Simulation summary

rhombohedral V$_{2}$CoNiSi$_{2}$ (No. 160)
functional: PET-OMat-S (machine-learned potential)
C$_{44}$: 89.87 GPa
Poisson's ratio (Voigt–Reuss–Hill average): 0.279
isotropic aggregate V$_{P}$: 7.309 km/s
S-wave velocity of the polycrystalline material: 4.048 km/s
Debye temperature from elastic constants: 565.4 K

rhombohedral ThB$_{2}$C (No. 166)
functional: MACE-MPA-0 (machine-learned potential)
C$_{44}$: 62.52 GPa
Poisson's ratio (Voigt–Reuss–Hill average): 0.298
isotropic aggregate V$_{P}$: 5.977 km/s
S-wave velocity of the polycrystalline material: 3.204 km/s
Debye temperature from elastic constants: 458.6 K

tetragonal Al$_{2}$NP (No. 123)
functional: PET-MAD-S 1.6 (machine-learned potential)
C$_{44}$: 121.1 GPa

hexagonal NbMoN$_{2}$ (No. 187)
functional: MACE-MPA-0 (machine-learned potential)
C$_{44}$: 154.9 GPa
Poisson's ratio (Voigt–Reuss–Hill average): 0.320
isotropic aggregate V$_{P}$: 7.847 km/s
S-wave velocity of the polycrystalline material: 4.040 km/s
Debye temperature from elastic constants: 613.8 K

tetragonal NaInClI (No. 123)
functional: PET-MAD-S 1.6 (machine-learned potential)
C$_{44}$: 3.36 GPa
Poisson's ratio (Voigt–Reuss–Hill average): 0.337
isotropic aggregate V$_{P}$: 2.742 km/s
S-wave velocity of the polycrystalline material: 1.359 km/s
Debye temperature from elastic constants: 139.6 K

Nb4WCN4 (R3m, No. 160)
functional: PET-OMat-S (machine-learned potential)
C$_{44}$: 146.8 GPa
Poisson's ratio (Voigt–Reuss–Hill average): 0.351
isotropic aggregate V$_{P}$: 6.708 km/s
S-wave velocity of the polycrystalline material: 3.211 km/s
Debye temperature from elastic constants: 482.7 K

trigonal Ce$_{2}$TiO$_{6}$ (No. 164)
functional: MACE-MPA-0+D3(BJ) (machine-learned potential)
C$_{44}$: 112.9 GPa
Poisson's ratio (Voigt–Reuss–Hill average): 0.344
isotropic aggregate V$_{P}$: 6.675 km/s
S-wave velocity of the polycrystalline material: 3.251 km/s
Debye temperature from elastic constants: 475.1 K

rhombohedral Mg$_{2}$SnSiO$_{6}$ (No. 146)
functional: MACE-MPA-0+D3(BJ) (machine-learned potential)
C$_{44}$: 75.94 GPa
Poisson's ratio (Voigt–Reuss–Hill average): 0.264
isotropic aggregate V$_{P}$: 7.786 km/s
S-wave velocity of the polycrystalline material: 4.408 km/s
Debye temperature from elastic constants: 674.9 K

trigonal NiZnSn$_{2}$ (No. 164)
functional: PET-OMat-S (machine-learned potential)
C$_{44}$: 32.66 GPa

tetragonal Mn$_{6}$Mg$_{2}$CN (No. 123)
functional: PET-OMat-S (machine-learned potential)
C$_{44}$: 59.90 GPa
Poisson's ratio (Voigt–Reuss–Hill average): 0.242
isotropic aggregate V$_{P}$: 5.563 km/s
S-wave velocity of the polycrystalline material: 3.246 km/s
Debye temperature from elastic constants: 472.4 K

tetragonal SnZnTe$_{2}$ (No. 99)
functional: rev-vdW-DF2
C$_{44}$: -4.75 GPa

rhombohedral Co$_{3}$PtSi$_{4}$ (No. 146)
functional: GFN1-xTB (tight binding)
C$_{44}$: 57.04 GPa